Q: What does r2SCAN+D3(BJ) give for C10H10Br6IN2P (space group C2/m, no. 12) (at 3 GPa)?
A: The V/N is 13.7 Å3/atom.

Q: What does mTASK give for ZrAl2SrO6 (space group R32, no. 155)?
A: The electron band mass is 1.42 mₑ.